ScSeCl [Pmmn]
functional: r²SCAN50
calculated smallest direct gap: 5.095 eV
median energy of the optical transitions: 9.165 eV

C3HClTe3 [P21/c], P = 6 GPa
functional: DSH
calculated smallest direct gap: 1.379 eV

LaYAl2O6 [Imm2], at 9 GPa
functional: PBEsol
calculated smallest direct gap: 4.097 eV

double perovskite Ba2MgUO6, biaxially strained by +1% in the (111) plane
functional: PBEsol+D4
calculated smallest direct gap: 2.105 eV

InAlB2Sb4 [I-42m]
functional: HSE06
calculated smallest direct gap: 0.215 eV

Ag2CdSiSe2Te2 [Fmm2], -1% biaxial strain in the (001) plane
functional: HSE06
calculated smallest direct gap: 1.067 eV
energy relative to the unstrained cell: 0.989 meV/atom
mean in-plane stress, positive in tension: -0.514 GPa

ordered MgPb2I5.5Br0.5 [Pm]
functional: MGGAC
calculated smallest direct gap: 3.242 eV

BaSr2Ti3O9 [P-3m1], uniaxially strained by +1.6% along [11-20]
functional: r2SCAN
calculated smallest direct gap: 2.403 eV

Sr2AuP [R3m]
functional: N12
calculated smallest direct gap: 0.631 eV

C22H18B2 [P21/c]
functional: r²SCAN0
calculated smallest direct gap: 3.746 eV

AlSiO3 [P-31m], +1.5% biaxial strain in (0001), no Poisson relaxation
functional: HSE06
calculated smallest direct gap: 6.763 eV
hole mass (harmonic mean over directions): 0.783 m_e
energy relative to the unstrained cell: 6.757 meV/atom
mean in-plane stress, positive in tension: 6.925 GPa

Sc2GaF9 [P-3m1], uniaxially strained by -1.2% along [0001]
functional: GLLB-SC
calculated smallest direct gap: 11.40 eV